DFT results

CaNi3Zn2 (P6/mmm), (10-10) surface; PET-MAD (on structures that it relaxed, not DFT); barrier to splitting gaseous NH3 by a learned potential, which relaxed the structures: 0.00 eV; barrier to splitting adsorbed NH3 by a learned potential, which relaxed the structures: 0.44 eV
ZnLaSb₂ (No. 129), (112) surface plane; PET-MAD (on structures that it relaxed, not DFT); barrier to splitting gaseous NH3 by a learned potential, which relaxed the structures: 0.27 eV; barrier to splitting adsorbed NH3 by a learned potential, which relaxed the structures: 1.30 eV
tetragonal MoGe₂, (001) surface plane; PET-MAD (on structures that it relaxed, not DFT); barrier to splitting gaseous NH3 by a learned potential, which relaxed the structures: 0.38 eV; barrier to splitting adsorbed NH3 by a learned potential, which relaxed the structures: 1.18 eV
Zn₂Ni₃Sr (No. 191), (10-10) surface plane; PET-MAD (on structures that it relaxed, not DFT); barrier to splitting gaseous NH3 by a learned potential, which relaxed the structures: 0.00 eV; barrier to splitting adsorbed NH3 by a learned potential, which relaxed the structures: 0.44 eV